Calculations on Ba3ReH7 (P63/mmc) with PBEsol yield a mean atomic volume of 17.8 Å^3/atom.

Calculations on ordered In$_{0.5}$GaAl$_{0.5}$O$_3$ (R3) (+2.4% (0001) biaxial strain) with PBE (remark: doubtful) yield an orientationally averaged effective hole mass (harmonic average) of 1.719 m_e.

With SevenNet-l3i5 (machine-learned potential), we obtain for AuGaO3 (C2/c) a mean atomic volume of 12.7 Å^3/atom.

With PBEsol, we obtain for Ni2AgCuIn2 (Amm2) a ΔH$_f$ of 0.00 eV/atom.